Calculated properties

[RPA@r2SCAN] NaLiTiTeO6 (R3, #146): energy of mixing from Na2TiTeO6 and Li2TiTeO6 in the R3 structure = 5.917 meV/atom